{"formula": "cubic diamond (C)", "case": "Be(C)-As(C), charge 0, spin 1/2, about C3v symmetry, nucleus: As with 3 C at 1.80 Å and 1 Be at 1.89 Å, part of the defect and with the most spin", "xc": "HSE06", "remark": "the isotropic part lacks core polarization; in a test radical the isotropic part was over 25% off the all-electron value", "⁷⁵As isotropic hyperfine coupling constant a_iso [MHz]": 1587, "b(⁷⁵As) (anisotropic hf term, A∥ = a + 2b) [MHz]": 125}
{"formula": "β-Ga2O3", "sg": "C2/m", "case": "Ca on Ga's site next to Fe on Ga's site, in its lowest form at each charge", "xc": "HSE06", "remark": "the supercell may bias an open shell's anisotropy; not checked against measurements", "formation energy shift per percent of tensile biaxial (001) strain, q = +1, at E_F = E_V [meV/%]": -171, "formation energy change per unit tensile strain under [100] uniaxial stress, q = +1, E_F at the valence band maximum [meV/%]": -25}
{"formula": "α-quartz SiO2", "sg": "P3221", "case": "Hf on Si's site next to N on O's site, charge +2, spin 1/2, about C1 symmetry, nucleus: O with 1 N at 1.32 Å and 1 Si at 1.74 Å, 1.32 Å from the atom with the most spin", "xc": "r²SCAN on HSE06 geometries", "¹⁷O quadrupole coupling constant [MHz]": -12.8, "atomic spin population (Voronoi partitioning) [electrons]": 0.283}
{"formula": "ordered Hf0.5Zr0.5O2", "sg": "No. 7", "case": "W(Hf)-Ga(Hf), polar orthorhombic phase, Hf and Zr in alternate (001) planes, charge -1, spin 1, about C1 symmetry, nucleus: O with 1 W at 1.99 Å and 2 Zr at 2.03 to 2.14 Å, 1.99 Å from the atom with the most spin", "xc": "r²SCAN on HSE06 geometries", "¹⁷O quadrupole coupling constant [MHz]": -2.44, "atomic spin population (Voronoi partitioning) [electrons]": 0.070}
{"formula": "reaction Ru(C2H5)Cp(CO)2* + H* → RuCp(CO)2* + C2H6* on Ru(10-11)", "xc": "rev-vdW-DF2", "remark": "this method puts whole depositions too far uphill", "ΔE_rxn (species adsorbed separately) [eV]": -0.74}
{"formula": "gas-phase ligand-exchange reaction HfCl4 + BBr3 → HfBrCl3 + BBr2Cl", "xc": "ωB97M-V//ωB97X-D3(BJ)", "remark": "not checked against measurements", "H(products) − H(reactants) at 298 K [kJ mol⁻¹]": -9.6, "reaction Gibbs free energy (T = 100 °C, p = 1 bar) [kJ mol⁻¹]": -16.3, "reaction Gibbs free energy (T = 200 °C, p = 1 bar) [kJ mol⁻¹]": -18.0, "reaction Gibbs free energy (T = 300 °C, p = 1 bar) [kJ mol⁻¹]": -19.6, "reaction Gibbs free energy (T = 400 °C, p = 1 bar) [kJ mol⁻¹]": -21.1}
{"formula": "near-surface diffusion of B deeper into Ni/Si-terminated NiSi(010)", "case": "axis order b < a < c, 1.7 nm⁻² of B, most stable site (depth ≤ 2.15 Å) to most stable site (depth 2.15–4.3 Å)", "xc": "BEEF-vdW on rescaled rev-vdW-DF2 geometries", "remark": "not checked against measurements; a host atom moved far off its site; metastable, as a structure with a displaced host atom lies over 1 eV lower; the saddle leads to a state with a displaced host atom; not the effective barrier, as the route passes a lower minimum that would trap the atom", "transition-state energy relative to the initial state, excluding zero-point energy [eV]": 0.66}
{"formula": "the aqueous cleavage of the Si-Si bond of SiH(OH)-SiH2 in the ring SiH(OH)(SiH2)5 (a cluster model of amorphous silicon) by HF2⁻", "case": "3 further explicit waters, etchant at 1 mol/L, associative path", "xc": "ωB97M-V/C-PCM//B3LYP-D4", "remark": "this method missed its lab check", "Gibbs energy of activation at 25 °C taken as the largest increase from the reactants or any preceding minimum [kJ mol⁻¹]": 51.4, "log₁₀(k_TST/s⁻¹) per bond (25 °C, [etchant] = 1 M)": 3.8}
{"formula": "a-InGaO (In:Ga = 3:1)", "case": "In atom (with a share of the trapped electrons; neighbours O at 2.07, 2.13, 2.15 and 2.45 Å; nearest metal In at 2.91 Å; 2.76 Å from the defect) at interstitial H (charge -1; as a hydroxyl; nearest metals Ga at 2.7 Å, Ga at 2.7 Å, In at 2.8 Å, In at 2.8 Å and Ga at 3.2 Å)", "xc": "r²SCAN", "remark": "such values missed their lab check, which had only other elements; a learned potential made the glass; metals trap two of the electrons, and in HSE06 such forms are almost never as stable as charge +1; includes a lasting rearrangement of the glass", "nuclear quadrupole interaction constant C_Q(¹¹⁵In) [MHz]": 225, "quadrupolar asymmetry": 0.77}
{"formula": "gas-phase reaction of Hf(N(CH3)2)4 with Si2H6 to form Hf(N(CH3)2)3(SiH3) and SiH3N(CH3)2", "xc": "ωB97X-D3(BJ)", "r(Hf–Si) for the bond formed in the first product [angstrom]": 2.74, "Hf–Si Mayer bond order in the first product (new bond)": 0.91, "Hirshfeld atomic charge of hafnium in product 1 [e]": 0.59, "Si–N internuclear separation for the new bond in the second-listed product [angstrom]": 1.72, "MBO of the newly formed Si–N bond in product 2": 1.11, "q_Hirshfeld(Si) in product 2 [e]": 0.34}
{"formula": "the reaction HCOOH* → HCOO* + H* on Ir(111) precovered with 1.9 hfac per nm²", "case": "1.61 nm² cell, hfac: hexafluoroacetylacetonate", "xc": "RPBE//rev-vdW-DF2", "remark": "the clean surface's cell may differ in width", "transition-state destabilisation relative to the clean surface, both energies referenced to the gas (positive = less stable) [eV]": 0.29}
{"formula": "Cl-terminated Si(100)-(2×1) (one Cl per dimer atom)", "case": "surface Si atom (bonded to 3 Si, and to N of the adsorbate; 1.7 Å below the adsorbate-free surface's top heavy atom) beside reacted Al(NMe2)3 (turned into C6H18AlClN3 (with Cl from the slab, on Si)), surface coverage 0.85 nm⁻²", "xc": "r²SCAN on r²SCAN+rVV10 geometries", "remark": "other products may be lower; less sure, as electrons probably drifted into a level that the hole pulls down", "QTAIM charge of Si in the presence of the core hole, including the hole's charge [e]": -0.37}